At the r²SCAN level, the N_As-Ga_As complex in zinc blende GaAs (charge 0, Cs symmetry, local vibrational mode: the highest of 3) (remark: the ground state's spin is unsure; a nearby empty level may soften the modes too much; another spin is lower in r2SCAN) shows a harmonic frequency ω of 478 cm-1, an ω_harm (64-site cell, 1 k-point) of 450 cm-1 and a ν̃_harm (¹⁴N → ¹⁵N at the defect's N) of 463 cm-1.
According to HSE06, Sc on Si's site next to Si on C's site in 4H-SiC (P63mc) (4H polytype, charge 0, spin 1/2, on the quasi-cubic site of C and the quasi-cubic site of Si, about C3v symmetry, nucleus: Si with 4 C at 1.88 to 1.96 Å, 6.77 Å from the atom with the most spin) (remark: the isotropic part lacks core polarization) has an eigenvalue of A(²⁹Si) closest to zero of -9.57 MHz, a ²⁹Si A-tensor principal component of second-largest magnitude of -9.57 MHz and a ²⁹Si HF tensor principal value Aii (largest in magnitude) of -13.4 MHz.
At the HSE06 ΔSCF on r2SCAN geometries level, the Vac_Te-Vac_Te complex in zinc blende CdTe (F-43m) (charge +2, atom: Cd with 3 Te at 2.74 to 2.78 Å, 3.6 Å from the defect) (remark: such values missed their lab check, which had only other elements) shows a Cd 3d core-level binding energy shift from the defect-free crystal of 1.02 eV.
At the level of a collision-limit estimate on ωB97M-V//PBE0-D3(BJ), the gas-phase reaction ZnCl2(NCMe) → ZnCl2 + MeCN (NCMe: acetonitrile) (remark: not checked against measurements) shows a log10 of an upper bound on the high-pressure rate constant in s⁻¹ at 200 °C of 9.2, a log10 of an upper bound on the high-pressure rate constant in s⁻¹ at 300 °C of 10.3 and a log10 of an upper bound on the high-pressure rate constant in s⁻¹ at 400 °C of 11.1.
According to LAK on r2SCAN geometries, an O atom (neighbours Zn at 1.90 Å (which has 4 O), Ga at 1.91 Å (5 O), In at 2.16 Å (5 O); 2.44 Å from the defect) at interstitial H (charge -1; as H on metal; nearest metals In at 1.9 Å, Ga at 1.9 Å, Zn at 2.0 Å, Ga at 3.1 Å and Ga at 3.3 Å) in amorphous multicomponent oxide with In, Ga and Zn cations in a mole ratio of 1:3:2 (remark: such values missed their lab check; a learned potential made the glass; usually not the lowest form at this charge) has a C_Q(¹⁷O) of 3.78 MHz and a η (EFG) of 0.32.
According to harmonic transition-state theory on rev-vdW-DF2, the reaction C2* → 2 C* on Si-terminated HfSi(210) (axes b < c < a) (remark: this method missed its lab check on barriers; the surface itself rearranges; the saddle has no imaginary mode on a rigid slab) has a log10 kb (s⁻¹ per site, unit coverages) at 300 °C of 6.2.
According to r2SCAN + one-dimensional multiphonon theory with HSE06 coupling, the point defect Fe_Y in bixbyite Y2O3 (on the Y site with 6 O neighbours at a mean 2.28 Å, net spin 4 μB at charge +1 and 5 μB at charge 0) (remark: other routes probably dominate; such values missed their lab check badly, and real capture can be far faster) has a direct multiphonon electron capture cross-section at 300 K, charge state +1 of 2.2e-24 cm².
According to PBEsol ΔSCF on r2SCAN+rVV10 geometries, a surface Si atom (bonded to 2 Si, and to O of the adsorbate; 0.3 Å below the adsorbate-free surface's top heavy atom; one of 2 alike) beside reacted RuO4 (inserted into a surface Si-Si bond) on Si(100)-p(2×2) (clean, buckled dimers) (coverage 0.85 per nm²) (remark: its lab check passed, but had no case like this; other products may be lower) has a Si 2p3/2 binding energy (referenced to the vacuum level of the adsorbate-free surface, calibrated to one measured line) of 105.01 eV and a Si 2p3/2 CLS relative to the substrate component of 0.67 eV.
According to PBE0-D3(BJ)//ωB97X-D3(BJ), the gas-phase abstraction Rh(EtCp)(CO)2 + O → Rh(cyclo[C(CHCH3)CHCHCHCH])(CO)2 + OH (remark: the same calculation in ωB97M-V missed its lab check on transition metals' reaction enthalpies) has a ΔrH(298 K) of -72.6 kJ/mol.
According to r2SCAN molecular dynamics, one impact of a neutral 25 eV Ar atom on β-phase Si3N4(0001) with NH2 at 6.0 and NH at 6.0 per nm², following replacement of 4.0 NH2 per nm² with F (incident along the normal, aimed at a point 0.1 Å from the highest Si atom, on a line that passes 0.54 Å from H 0.8 Å above the top and 0.95 Å from N at the top, slab at 0 K) (remark: the total energy wasn't well conserved; one trajectory, not a mean) has a kinetic energy of the retained atoms at the end of the 277 fs run of 4.49 eV, a final ΔE_pot (t = 277 fs) of 6.39 eV and an accumulated damping loss E_damp to the surrounding solid at the last time step (t = 277 fs) of 10.73 eV.
At the r²SCAN level, Sc on Al's site in rhombohedral LaAlO3 (R-3c) (in its lowest form at each charge) (remark: rough, as the host's stress is far from linear; not checked against measurements) shows a defect relaxation volume for q = 0 of 12.6 Å^3, a biaxial strain coefficient of the formation energy, (001) plane, tensile strain positive, charge state q = 0 of -264 meV/% and a dE_f/dε (uniaxial stress ∥ [100], tensile ε > 0, q = 0) of -59 meV/%.
According to PBEsol with spin–orbit coupling + Landauer transport, fcc Ir asymmetric Σ75 grain boundary (3 -4 0)/(2 -11 10) (52.2°) with interstitial O (site ranked 2 of 132 from the most stable by a learned potential, 0.9 solute atoms per nm²) (remark: the same calculation in r2SCAN missed its lab check on pure metals' clean boundaries) has a solute contribution to the specific grain boundary resistance of 0.009 fΩ m², a Sharvin-corrected specific resistance of 0.620 fΩ m², a mean electron reflection probability for incidence from the (3 -4 0) grain of 54.8 %, a mean electron reflection probability for incidence from the (2 -11 10) grain of 54.3 % and a Landauer G/A of 0.8792 ×10¹⁵ S/m².
At the transition-state theory with Eckart tunneling on ωB97M-V//ωB97X-D3(BJ) level, the formation of RuOCl4 and N2 from RuCl4 and N2O by gas-phase O-atom transfer (remark: this method missed its lab check on rates; a ground state's spin is unsure; spin-contaminated; a far lower saddle may exist) shows a log10 of the fraction of collisions leading to reaction at 100 °C (high-pressure limit) of -28.4, a log10 of the fraction of collisions leading to reaction at 200 °C (high-pressure limit) of -23.1, a log10 of the fraction of collisions leading to reaction at 300 °C (high-pressure limit) of -19.7 and a log10 of the fraction of collisions leading to reaction at 400 °C (high-pressure limit) of -17.2.
According to PBE0-D3(BJ)//ωB97X-D3(BJ), the gas-phase dissociative ionization e⁻ + Nb(tBu)Cl4 → Nb(tBu)Cl3 + Cl⁺ + 2 e⁻ (remark: not checked against measurements) has a reaction threshold energy from thermochemistry at 0 K of 15.85 eV.
According to transition-state theory on rev-vdW-DF2//r2SCAN+rVV10, the reaction In(CH3)2* → InCH3* + CH3* (decomposition of an adsorbed fragment; the group's CH3 moves to a surface Al atom that is three or more bonds from its site, and its In atom bonds to a surface As atom that is two bonds from its site) at two bonded surface atoms (Al-CH3 and As-In(CH3)2) on otherwise clean AlAs(110) (1.36 nm² cell) (remark: r2SCAN+rVV10 missed its lab check on barriers) has a log10 k (k in s⁻¹) at 400 °C of 10.8, a log10 k (k in s⁻¹) at 550 °C of 11.1 and a log10 k (k in s⁻¹) at 700 °C of 11.2.
At the HSE06-D3(BJ)//r2SCAN+rVV10 level, the reaction S (adatom) + Si (top layer) → S (top layer) + Si (adatom) (incorporation of an adatom) on clean Si(001)-2×1, strained by −3.0% in its plane (2.22 nm² cell) (remark: not checked against measurements) shows an energy change on incorporation (negative if favorable) of 0.23 eV.
At the RPBE on rescaled r2SCAN geometries level, the Cu_Mo-B_i pair in Mo (Im-3m) (108-site supercell, 1.87 Å apart, sharing no host neighbours, B beside 5 Mo) (remark: not checked against measurements; the interaction reaches far, so further shells and periodic images may matter) shows a binding energy of the complex (positive if association is favoured) of 0.858 eV.
According to r²SCAN, 2H-CdS (P6₃mc) with Ga substituting for 1.39% of the Cd, 2.8×10²⁰ cm⁻³ (periodic array of neutral dopants, at the undoped r2SCAN+rVV10 lattice, no spin-orbit coupling) (remark: not checked against measurements) has a doped-to-undoped band velocity ratio at the Fermi surface, corrected for supercell band folding of 0.99, a Bloch character of the unfolded band at the Fermi energy of 95 %, a gallium admixture in the band at the Fermi energy of 2.7 % and a percentage contribution of the replaced atom to the undoped band at the Fermi level of 0.7 %.
According to optB88-vdW//rev-vdW-DF2, the reaction Co(acac)3* → Co(CH3C(O)CHC(CH2)O)(acac)2* + H* on Si-terminated CoSi2(111) precovered with 2.0 N(CH3)2 per nm² (1.49 nm² cell, acac: acetylacetonate) (remark: the same calculation in rev-vdW-DF2 missed its lab check on clean surfaces' barriers; it binds differently on the clean surface) has a TS energy shift, covered minus clean surface, gas-referenced of 0.18 eV.
According to r2SCAN+rVV10, the band of the antisymmetric Ge-O stretch of OH bonded to Ge (one mode per cell) at the reacting site before the step Ge-O-H* + HfCl4 → Ge-O-HfCl3* + HCl (earlier: GeCl4 binds at O-H and loses Cl as HCl, then H2O replaces the grafted group's Cl with OH, releasing HCl (three times)) on α-cristobalite SiO2(101) slab bearing 4.9 single silanols (≡Si-OH) per square nanometer of surface (1.6 nm² cell) has a mean bond length ⟨r⟩ of the stretching bonds of 1.749 Å, a Cartesian harmonic force constant k coupling the two atoms along their bond of 24.6 eV/Å² and a relative weight of the specified vibration in the band of 74 %.
According to rev-vdW-DF2, HCO on Ru(0001) precovered with C7H11 (2,4-dimethylpentadienyl) at 1.3 per nm² (1.59 nm² cell, dmpd: 2,4-dimethylpentadienyl) (remark: an adsorbed state may be short-lived) has a Bader net charge Q_ads of -0.48 e, a ΔΦ_ads of -0.02 eV and an ω_max of the adsorbate (harmonic) of 2817 cm-1.
At the ωB97X-D3(BJ) level, the gas-phase protolysis WBr5 + (CH3)3CNH2 → W((CH3)3CNH)Br4 + HBr shows a molar activation entropy from infinitely separated reactants along the doublet reaction path at 1 bar and 298 K of -189.0 J/(mol K) and a ZPE contribution to ΔH‡ relative to the separated reactants on the doublet surface of -11.2 kJ/mol.
According to HSE06-D3(BJ)//r2SCAN+rVV10, the reaction O-H* + Hf(NMe2)4 → O-Hf(NMe2)3* + HNMe2 (first ligand exchange) on hydroxylated β-Ga2O3(010) with 5.8 terminal and 5.8 bridging OH/nm² (1.37 nm² cell) (remark: r2SCAN+rVV10 missed its lab check on barriers; a barrierless path may exist; a lower path may exist; a surface atom is also pulled from its site; other bonds change too; the path ends above the lowest product, and the step's own rise may be far lower) has an effective energy barrier including the desorption step (largest climb from any state to any later state) of 0.86 eV.
According to r2SCAN ΔSCF, the O atom (of those within 4 Å) whose 1s level changes most at an O vacancy (charge +2) in amorphous multicomponent oxide with In, Ga and Zn cations in a mole ratio of 1:2:1 (remark: not checked against measurements; a learned potential made the glass; some sites aren't minima in HSE06; some sites include a lasting rearrangement of the glass) has a 1-sigma scatter of the oxygen 1s core-electron binding energy shift (ΔCEBE) across 34 sites of 0.43 eV.
According to r²SCAN, a Ga atom (bonded to 4 O; 3.71 Å from the defect) at interstitial H (charge -1; as a hydroxyl; nearest metals Zn at 2.5 Å, Zn at 2.5 Å, Zn at 2.8 Å, Zn at 2.9 Å and Ga at 3.0 Å) in Ga-Zn-O in the amorphous phase (Ga:Zn at. ratio 1:5) (remark: not checked against measurements; a learned potential made the glass; metals trap two of the electrons, and in HSE06 such forms are almost never as stable as charge +1; includes a lasting rearrangement of the glass; without the cell's charged background, about 0.2 eV higher per unit of positive charge; with the core hole its sign may differ) has a Ga 1s XPS binding energy shift (initial-state approximation) referenced to the mean of all Ga sites in the defect-free film of -0.08 eV and a defect-induced initial-state shift in the Ga 1s binding energy of the same atom of 0.14 eV.
According to r2SCAN ΔSCF on r2SCAN+rVV10 geometries, a C atom (bonded to 3 H and N; one of 6 alike) of intact adsorbed ZrCp(NMe2)3 on hydroxylated monoclinic ZrO2 (-111) facet with 4.5 μ-OH groups per nm² (coverage 0.75 per nm²) (remark: not checked against measurements; partly dissociated, with a bond stretched by over 18%; a bond of the surface opens) has a ΔEB(C 1s) vs. gas-phase CpZr[N(CH3)2]3 (C bonded to 3 H and N) of -1.14 eV, an initial-state part of the C 1s shift (relative to C bonded to 3 H and N in gaseous ZrCp(NMe2)3) of 0.15 eV and a final-state (screening) part of the C 1s shift relative to C bonded to 3 H and N in gaseous ZrCp(NMe2)3 of -1.29 eV.
According to DD-PBE0, a single F-for-O substitution in amorphous-phase InGaZnO4 (at an O site originally bonded to In at 2.06 Å, Zn at 2.16 Å, In at 2.21 Å, In at 2.24 Å) (remark: a learned potential made the glass; not checked against measurements; one site in one model) has a Fermi level, counted upwards from the conduction band minimum, at which the ion takes two electrons and parts into a neutral O vacancy and a distant ion (charge +1) of -0.15 eV.
At the DD-PBE0 on HSE06 geometries level, the Mg_Hf-C_O complex in ordered Hf0.5Zr0.5O2 (Pc) (polar orthorhombic phase, Hf and Zr in alternate (001) planes, charge -1, spin 1/2, on the O site with 2 Hf and 1 Zr at a mean 2.11 Å, about C1 symmetry) shows an integrated spin density summed over all C sites of 0.61 electrons, an integrated spin density summed over all Hf sites of 0.06 electrons, an integrated spin density summed over all Mg sites of 0.01 electrons, an integrated spin density summed over all O sites of 0.25 electrons and an integrated spin density summed over all Zr sites of 0.07 electrons.
At the r²SCAN level, Nb (Im-3m) (in tension along [111], other stresses relaxed) (remark: this method missed its lab check; in r2SCAN an instability sets in before the peak) shows an ideal tensile strength (first maximum of the true stress) of 28.3 GPa and a normalised ideal strength σid/E of 0.888.
According to optB86b-vdW on r2SCAN geometries, Mg migration by the vacancy mechanism in MoP (P-6m2) (on Mo's site, paired with a vacancy of Mo) (remark: the same calculation in r2SCAN missed its lab check; a structure wasn't relaxed in its final electronic state; a saddle isn't fully relaxed) has a Q at fixed vacancy concentration of 3.73 eV.
According to DD-RSH-CAM, I on S's site in galena (PbS) (Fm-3m) (remark: a further charge may be stable; this method missed its lab check) has a highest stable defect charge state of 1 e and a lower limit of the stable charge states of 0.00 e.
According to r2SCAN with semicore states, a Ga atom (bonded to 5 O at 1.84 to 2.15 Å) in amorphous In-Ga oxide (In:Ga = 1:2) (defect-free, quenched sample 6) (remark: such values missed their lab check; a learned potential made the glass) has a ⁷¹Ga quadrupole coupling constant (C_Q) of -33.1 MHz.